Computed values

Q: What does RPBE//rev-vdW-DF2 give for CCHCHCHCO* → CHCHCHC* + CO* on Ir(100)?
A: The intrinsic activation energy of the surface step, from the adsorbed reactant is 0.19 eV.

Q: What does PBEsol ΔSCF on r2SCAN+rVV10 geometries give for a Si atom (bonded to 2 C and 2 Cl) of intact adsorbed SiMe2Cl2 on bare NiSi(010), in the setting Pnma, whose b is the shortest axis (coverage 0.89 per nm²) (remark: not checked against measurements; the thin slab distorts; the surface is metastable, as it has a lower form; at best metastable, as a reacted form is lower)?
A: The core-level Si 2p3/2 binding-energy shift (relative to Si bonded to 2 C and 2 Cl in gaseous SiMe2Cl2, after adding the adsorbate-free surface's work function) is -0.85 eV.

Q: What does HSE06 (relaxed in HSE06) give for H interstitial in amorphous In-W-O (In:W = 14:1) (156-atom model no. 6, EF = E_CBM, chemical potential from ½H2) (remark: a learned potential made the glass; the activation energy is too high, to judge by measurements on In-Ga-Zn oxides; the highest saddle's energy is only estimated)?
A: The E_f + Em (lowest formation energy, long-range migration barrier), q = +1 is 0.01 eV.

Task: estimate the HSE06 result for a Ti–Y defect pair (Ti_{Hf}–Y_{Hf}) in monoclinic hafnium oxide [P21/c] (lowest-energy configuration for each charge state) (remark: the pair may not be bound; not checked against measurements).
Answer: charge-state -2 relaxation volume, Fermi level pinned to the valence band edge 6.2 Å3 and Ω_rel for q = -2 with EF at the conduction-band minimum 6.1 Å3

Task: estimate the r2SCAN ΔSCF on r2SCAN+rVV10 geometries result for a Cl atom (in BCl2; bonded to B; accepting an H bond from O; one of 2 alike) of the adsorbed product of the step O-H* + BCl3 → O-BCl2* + HCl on hydroxylated wurtzite ZnO(10-10) with 3.0 terminal OH, 3.0 bridging OH and 3.0 H2O per nm² (coverage = 0.75/nm2) (remark: its lab check passed, but had no case like this; the product may have lower forms).
Answer: EB(Cl 2p3/2) (adsorbate-free surface E_vac = 0, calibrated to one experimental line) 203.70 eV

Task: estimate the r2SCAN + T-matrix and Boltzmann transport result for an As interstitial (As_{i}) in 4H-silicon carbide [P63mc] (4H, q = 0, 1 unpaired electron, averaged over crystal directions) (remark: this method missed its lab check; leaves out scattering by the defect's spin or reorientation).
Answer: defect density threshold for 10% suppression of κph at room temperature 1.5e+18 cm⁻³ and defect density threshold for 50% suppression of κph at room temperature 3.1e+19 cm⁻³

Q: What does B3LYP-D4/C-PCM give for the aqueous cleavage of the Si-Ge bond of SiH-Ge at a corner of a ten-atom cage cut from silicon and capped with H, as on a (111) face, with Si elsewhere (a cluster model of SiGe) by F⁻ (3 additional explicit H₂O, etchant at 1 mol L⁻¹, associative reaction path) (remark: this method missed its lab check; ωB97M-V's barriers for Ge and SiGe are far above those from measured etch rates)?
A: The Gibbs free energy at 25 °C of the upper point relative to the lower point (points taken from the ωB97M-V barrier) is 115.8 kJ/mol.

Task: estimate the HSE06 result for a Ge–Zr defect pair (Ge_{Al}–Zr_{Al}) in α-alumina [R-3c] (q = +1, S = 1/2, approximately C3 symmetry) (remark: this charge is never the stable one).
Answer: total spin-up minus spin-down population of the Al atoms 0.02 electrons, total spin-up minus spin-down population of the Ge atoms 0.38 electrons, total spin-up minus spin-down population of the O atoms 0.55 electrons and total spin-up minus spin-down population of the Zr atoms 0.06 electrons